Calculated properties

| formula | symmetry | case | method | remark | result |
|---|---|---|---|---|---|
| YTlTe2 | R3m | fixed TlBiTe2 cell | PET-OMat-S (machine-learned potential) | - | frequency of the lowest Γ-point optical mode (negative values denote imaginary frequencies) 36.39 cm⁻¹ |
| Ba4MgCdBi4 | Cm | - | DFT-r2SCAN | - | density 6.243 g cm⁻³; mean nearest-neighbor separation 3.213 Å; a 18.75 Å; unit cell dimension b 5.020 Å; c-axis length 8.599 Å; cell angle beta (conventional cell) 90.06 degrees |
| Ni4ZnSb | C2/m | - | optB86b-vdW | doubtful: it includes the strain energy of another functional's geometry | formation energy per atom -0.10 eV atom⁻¹ |
| CuSrBa | I4mm | - | DFT-PBEsol | - | density of states within about 0.2 eV of the Fermi energy 1.022 states/eV per atom; average Fermi velocity 3.425 10⁵ m/s; Hill-averaged shear modulus GH 11.57 GPa; E_Hill 28.90 GPa; C11 43.01 GPa; C12 9.15 GPa |